Computed values

When a surface W atom (bonded to 10 W, and to 3 C of the adsorbate; 0.1 Å above the adsorbate-free surface's top heavy atom) beside intact adsorbed aniline on bare W(110) (coverage 0.88 per nm²) is calculated with r²SCAN on r²SCAN+rVV10 geometries, the Bader charge of W (ground state) is 0.32 e and the Bader charge of W (with the core hole, counting its charge) is -0.28 e.